Within r²SCAN+U, KTi2F7 (space group #10) is found to have a C44 of 19.9 GPa, a C55 of 45.8 GPa, a C66 of 24.7 GPa, a C15 of 20.4 GPa, a C25 of -1.0 GPa and a C35 of 22.9 GPa. LaSiAs<sub>3</sub> (space group Pna2<sub>1</sub>, no. 33) was studied in r2SCAN, where its C44 equals 32.7 GPa, its C55 equals 32.0 GPa and its C66 equals 32.3 GPa.